r²SCAN run on Ba3YZn4 (space group P4/mmm) finished: ⟨V_Bader⟩(Ba) = 30.5 Å3, ⟨V_Bader⟩(Y) = 19.1 Å3, ⟨V_Bader⟩(Zn) = 33.2 Å3
r²SCAN run on Sc3MgAg (space group Cmcm) finished: ⟨V_Bader⟩(Sc) = 16.6 Å3, ⟨V_Bader⟩(Mg) = 18.7 Å3, ⟨V_Bader⟩(Ag) = 39.0 Å3
r²SCAN run on Cs3Cr2H9 (space group P6_3/mmc) finished: ⟨V_Bader⟩(Cs) = 39.8 Å3, ⟨V_Bader⟩(Cr) = 11.4 Å3, ⟨V_Bader⟩(H) = 12.6 Å3
r2SCAN+rVV10 run on Na6HgTe4 (space group Imm2) finished: ⟨V_Bader⟩(Na) = 10.8 Å3, ⟨V_Bader⟩(Hg) = 31.3 Å3, ⟨V_Bader⟩(Te) = 58.0 Å3
r2SCAN+rVV10 run on C13H11NNiO6 (space group P-1) finished: ⟨V_Bader⟩(N) = 13.3 Å3, ⟨V_Bader⟩(H) = 4.7 Å3, ⟨V_Bader⟩(Ni) = 8.8 Å3, ⟨V_Bader⟩(C) = 9.3 Å3, ⟨V_Bader⟩(O) = 15.7 Å3
r²SCAN run on Co2HfGe (space group Cmcm) finished: ⟨V_Bader⟩(Co) = 14.0 Å3, ⟨V_Bader⟩(Hf) = 13.2 Å3, ⟨V_Bader⟩(Ge) = 15.6 Å3
r²SCAN run on La6Rh2Sn (space group C2/m) finished: ⟨V_Bader⟩(La) = 27.3 Å3, ⟨V_Bader⟩(Rh) = 27.4 Å3, ⟨V_Bader⟩(Sn) = 47.8 Å3
r²SCAN run on LaCu4Al (space group Cmmm) finished: ⟨V_Bader⟩(La) = 21.2 Å3, ⟨V_Bader⟩(Cu) = 16.2 Å3, ⟨V_Bader⟩(Al) = 11.4 Å3
r²SCAN run on Nb3Ir2Pd (space group P4/mmm) finished: ⟨V_Bader⟩(Nb) = 13.3 Å3, ⟨V_Bader⟩(Ir) = 18.8 Å3, ⟨V_Bader⟩(Pd) = 18.3 Å3
r2SCAN+U run on Ac3WO7 (space group Cmcm) finished: ⟨V_Bader⟩(Ac) = 21.6 Å3, ⟨V_Bader⟩(W) = 10.5 Å3, ⟨V_Bader⟩(O) = 15.1 Å3
r2SCAN+rVV10 run on L10 AgSbTe2 finished: ⟨V_Bader⟩(Ag) = 21.1 Å3, ⟨V_Bader⟩(Sb) = 25.6 Å3, ⟨V_Bader⟩(Te) = 32.1 Å3
r2SCAN+rVV10 run on Cs4CuAgP2 (space group C2/m) finished: ⟨V_Bader⟩(Cs) = 36.0 Å3, ⟨V_Bader⟩(Cu) = 22.2 Å3, ⟨V_Bader⟩(Ag) = 27.7 Å3, ⟨V_Bader⟩(P) = 34.4 Å3